With DFT (r2SCAN), we obtain for CsRb2MnO4 (space group I-42m) (at 1 GPa) a volume of 20.9 Å³ per atom. With DFT (PBEsol), we obtain for CoPt2Cu3 (space group Pmmm) (+0.5% biaxial strain in the (001) plane) a magnetic moment of 0.40 μB per atom.